Computed values

Y4InTe3 in Cmmm by r²SCAN+rVV10, from the Fermi surface -> mean plasma frequency 3.42 eV